Computed values

lanthanum indium germanide (La3In2Ge), (10-10)-oriented slab, around 9 Å in thickness, indices relative to the ordered structure's axes by r²SCAN => density of states within about 0.2 eV of the Fermi level 0.927 states/eV per atom
cesium sodium iron bromide (Cs2NaFeBr6) in No. 139, Na_i^{0} center, supercell of 30 atoms by GGA-PBEsol (remark: not the ground state) => net spin moment of the cell 14 μB, largest spin moment on one atom 3.758 μB
Y-Pd-Au compound YPdAu4 in No. 160, Zn_Au center (6-fold site), 1/16 substitution by r²SCAN => lattice constant a 5.410 Å, lattice constant c 13.26 Å, mean distance from the doped site to its 6 nearest neighbours 2.583 Å, change in volume per atom -1.107 %
Ti-Al compound Ti4Al5 in No. 139 by r²SCAN => lattice constant a 8.680 Å, lattice constant c 3.834 Å, density 3.753 g/cm³, mean distance to the nearest neighbour 2.756 Å, shortest distance between two atoms 2.750 Å
Mg-Ir-Cu compound Mg4IrCu2 in No. 166 by MACE-MPA-0 (machine-learned potential) => volume 17.3 Å³/atom
TiSi2 in P3212, Pb substituting for Si, 1 in 18 by vdW-DF (remark: doubtful: it includes the strain energy of another functional's geometry) => substitution energy 2.38 eV
silver gold sulfide (AgAuS2) in No. 2, Cd_Ag center, 1/9 substitution by GGA-PBEsol => density of states within about 0.4 eV of the Fermi level 0.203 states/eV per atom
hafnium tin platinum selenide (HfSnPtSe6), Se_Pt^{0} center in a sheet, supercell of 36 atoms by r²SCAN => ionization potential 6.17 eV
Li2Sn3PbCl10 in P1 by MACE-MPA-0 (machine-learned potential) => formation energy -1.33 eV/atom
lithium copper chloride (Li4CuCl5) in No. 160, Br_Cl center (site 5 of 5), 20% Br-doped by WC => calculated widest gap near the Fermi level 1.625 eV, calculated gap between filled and empty levels 1.625 eV
Zr-Nb-Au compound Zr3Nb3Au2 in No. 155 by MACE-MPA-0 (machine-learned potential) => volume 19.1 Å³/atom
Hf6PdAs2 in P31m, neutral Hf interstitial, 27-atom cell, from the pure elements by OFR2 (remark: doubtful: it includes the strain energy of another functional's geometry) => formation energy 3.53 eV
Ti-Co-Al compound Ti4CoAl3 in No. 8 by LDA (remark: doubtful: it includes the strain energy of another functional's geometry) => formation energy -0.27 eV/atom
ordered In0.75Ga0.25Sb in No. 121 by HSE => calculated widest gap near the Fermi level 0.357 eV, calculated gap between filled and empty levels 0.357 eV
molybdenum vanadium telluride (Mo3VTe8) in No. 187, v_Mo^{0} center (site 1 of 2), 36-atom supercell, referenced to the pure elements by MACE-MPA-0 (machine-learned potential) (remark: doubtful: it includes the strain energy of another functional's geometry) => formation energy 2.09 eV
L12 Pt3Sn, (3 1 1) facet, t_film = 6.0 Å by vdW-DF2 (remark: doubtful: it includes the strain energy of another functional's geometry) => surface energy 0.83 J/m2